At the DFT (r2SCAN) level, BaMgO2 [P3121] shows a Ba 5p PDOS per atom integrated over occupied states of 6.0, a barycentre of the filled part of the Ba 5p band referenced to the valence band edge E_v of -10.53 eV, an O 2p PDOS per atom integrated over occupied states of 5.5 and a barycentre of the filled part of the O 2p band referenced to the valence band edge E_v of -0.99 eV.
According to r2SCAN+rVV10, CoRhTe4 [P2/m] has a magnetization M of 0.00 Bohr magnetons per atom.
According to r2SCAN+rVV10 shifted to the HSE06 gap, RbLaMnS3 [Cmcm] has a long-wavelength index of refraction of 2.12, an ε_inf of 4.52, a 589 nm refractive index of 2.22, a zero-frequency electronic birefringence Δn(0) of 0.167, a birefringence at 589 nm of 0.210 and an Abbe's number of 15.
According to DFT (r2SCAN), Rh18Zn11B8 [P4/mbm] has an ε_2^inter(0.5 eV) of 75, an ε_2^inter(0.75 eV) of 42, an ε_2^inter(1 eV) of 26, an ε_2^inter(1.25 eV) of 24, an ε_2^inter(1.5 eV) of 22 and an ε_2^inter(2 eV) of 17.
According to DFT (r2SCAN), Sr2Ta2O5N [P4/mmm] has an ε_2^inter(0.5 eV) of 0.95, an ε_2^inter(0.75 eV) of 0.20, an ε_2^inter(1 eV) of 0.05, an ε_2^inter(1.25 eV) of 0.02, an ε_2^inter(1.5 eV) of 0.01 and an ε_2^inter(2 eV) of 0.13.
According to DFT (r2SCAN), CaAg7Al5 [Imm2] has an unscreened Drude plasma energy of 4.38 eV, an unscreened plasma energy (minimum over polarisation directions) of 3.74 eV, a lowest-energy plasmon of 8.70 eV, a −Re(ε)/Im(ε) at a wavelength of 633 nm of 0.54, a solar absorptance α_s (opaque) of 30 % and a daylight transmission at 10 nm thickness of 20 %.
At the DFT (r2SCAN) level, CoP [Pnma] shows a Curie point T_c of 80 K, a T_MF of 98 K, an asymptotic Curie temperature of 98 K and a magnon bandwidth of 264 meV.
At the DFT (r2SCAN) level, NbCoRh [Ima2] shows an average atomic basin volume of niobium from Bader analysis of 13.3 Å^3, an average atomic basin volume of cobalt from Bader analysis of 11.7 Å^3 and an average atomic basin volume of rhodium from Bader analysis of 17.3 Å^3.